formula, space group, system, functional, remark, result
Ba2YAgO4, P4/mmm, -, LMBJ, -, hole mass (harmonic mean over directions) 1.305 m_e
trigonal Mn₂HfBa₃O₉, #156, -, TASK, doubtful, hole mass (harmonic mean over directions) 1.483 m_e
orthorhombic C₂Cl₄N₃P, #63, -, rVV10, -, hole mass (harmonic mean over directions) 1.682 m_e
rhombohedral CS₁₄, #166, "(0001) biaxial strain, ε = +3%", DFT (r2SCAN), -, hole mass (harmonic mean over directions) 3.109 m_e
tetragonal AGS, -, "(100) biaxial strain, ε = +0.8%", DFT (r2SCAN), -, "hole mass (harmonic mean over directions) 0.526 m_e; energy relative to the unstrained cell 0.528 meV/atom; mean in-plane stress, positive in tension 0.528 GPa"
triclinic C₆H₂B₂Cl₂O₄, #2, P = 2 GPa, DFT (LDA), doubtful, hole mass (harmonic mean over directions) 1.572 m_e
KRb3Li4Te4, I4mm, "-1.5% biaxial strain in the (001) plane, other dimensions held", hybrid DFT (HSE06), doubtful, hole mass (harmonic mean over directions) 0.754 m_e
rhombohedral zirconium germanate (ZrGeO₄), #166, -, DFT-PBEsol, -, hole mass (harmonic mean over directions) 0.961 m_e; shear modulus (Hill average) 64.09 GPa; Young's modulus (Hill average) 175.0 GPa; elastic constant C11 332.0 GPa; elastic constant C12 178.0 GPa
cubic BiTiBaNaO₆, #216, "(001) biaxial strain, ε = -0.5%", DFT-PBEsol, doubtful, hole mass (harmonic mean over directions) 1.272 m_e
cubic perovskite strontium metasilicate, -, "(001) biaxial strain, ε = -1.5%", DFT-PBEsol, doubtful, hole mass (harmonic mean over directions) 0.876 m_e
CF3I, Cmce, at 1 GPa, r2SCAN+D3(BJ), -, hole mass (harmonic mean over directions) 1.551 m_e
triclinic C₁₆H₁₁ClO, #1, -, r2SCAN+D3(BJ), -, hole mass (harmonic mean over directions) 2.604 m_e